First-principles data

Al₅CuRh₆ [Cmmm], (010) facet, 18.8 Å thick
functional: r²SCAN+D3(BJ)-ATM
work function: 4.85 eV

Mo₂NbW [Immm], (100) facet, 7.9 Å thick
functional: HISS
work function: 3.88 eV

pyrite-type palladium dinitride, (001) facet, 12.1 Å thick
functional: GGA-PBEsol
work function: 4.33 eV

In₂IrSr [Cmcm], (001) facet, 12.1 Å thick
functional: GGA-PBEsol
work function: 3.81 eV

BiK₂Rb [P6̄m2], (112̄0) facet, 9.3 Å thick
functional: WC
remark: doubtful
work function: 1.81 eV

GaNi₂Pt [I4̄m2], (100) facet, 3.7 Å thick
functional: r²SCAN
work function: 4.94 eV

GaLaRh [P4/nmm], (100) facet, 6.4 Å thick
functional: r²SCAN
work function: 3.06 eV

HfN₅NbZr₃ [Imm2], (010) facet, 4.5 Å thick
functional: DFT-LDA
work function: 3.08 eV

Ga₂InNi₂, (101̄0) surface slab, slab thickness of about 11 Å, indexed in the ordered cell, Ga atoms nearest the surface replaced with Al
functional: GGA-PBEsol
work function: 4.74 eV

tin ditelluride (SnTe₂) [R3̄m], ultrathin sheet, number of layers: 1
functional: rev-vdW-DF2
work function: 5.19 eV

CoPt5Ni4 [P4/mmm], (110) surface, 5.7 Å film
functional: AM05
work function: 5.01 eV

Al₁₂Ru [Im3̄], (001) facet, 7.5 Å thick
functional: r²SCAN
work function: 3.94 eV

La₅Mg₆Sr, (001) surface slab, roughly 8 Å in thickness, corresponding to a {110} face of the cubic parent
functional: MVS
work function: 3.44 eV

CoGeMg [P4/nmm], (100) facet, 5.8 Å thick
functional: HSE
work function: 4.16 eV

AgF₈La₂ [C2/m], (010) facet, 16.9 Å thick
functional: GGA-PBEsol
work function: 6.08 eV

Al₂Co₃Cu₂ [R3m], (112̄0) facet, 3.9 Å thick
functional: N12
work function: 3.96 eV

Fe₂Si₂Zr [I4/mmm], (100) facet, 3.8 Å thick
functional: r²SCAN
remark: doubtful
work function: 4.62 eV

LaGa2Al4 [Cmmm], (100) surface, 4.2 Å film
functional: TM
work function: 4.02 eV

Cu₄Si₂Y₃ [C2/m], (001) facet, 23.0 Å thick
functional: HSE
remark: doubtful: the cells may differ in a second way, such as a distortion that only some of them made, so their differences needn't come from the stated change
work function: 3.00 eV

AlCaSi [I4₁md], (100) facet, 12.6 Å thick
functional: HSE
work function: 3.69 eV

face-centered cubic elemental ruthenium, (110) facet, 16.0 Å thick
functional: r²SCAN
work function: 4.36 eV
measured: Ru (hexagonal close packed, P63/mmc): work function = 4.71 eV

CrRh₂ [P6₃/mmc], (101̄0) facet, 9.2 Å thick
functional: r²SCAN
remark: doubtful
work function: 4.54 eV

CrIr₅ [P4/mmm], (110) facet, 5.7 Å thick
functional: r²SCAN
work function: 5.21 eV

Mo₂Ti₂V, (0001) surface slab, thickness ≈ 14 Å, indices referred to the ordered cell
functional: TM
work function: 3.62 eV

AuPd₃Zn [C2/c], (001) facet, 9.0 Å thick
functional: GGA-PBEsol
work function: 5.19 eV

tungsten hemiboride (W₂B) [I4/mcm], (101) facet, 9.0 Å thick
functional: AM05
work function: 4.02 eV

Se₄SnZr, Sn-site Ga in a sheet, 16.7% Ga doping
functional: r²SCAN
work function: 6.32 eV

SnTe₄Zr [P2/m], ultrathin sheet, 2-layer slab
functional: HISS
work function: 5.69 eV

Al₃CuRu₂ [Pmma], (001) facet, 12.6 Å thick
functional: HSE12s
work function: 4.78 eV

LiNi₂Si [Fm3̄m], (110) facet, 9.7 Å thick
functional: optB86b-vdW
work function: 4.14 eV

HfMoZr, (100) surface slab, thickness ~8 Å, Sc replacing the outermost Zr atoms
functional: vdW-DF3-opt2
work function: 3.50 eV

S₄SbV [P2/m], ultrathin sheet, 3-layer slab
functional: r²SCAN+rVV10
work function: 5.79 eV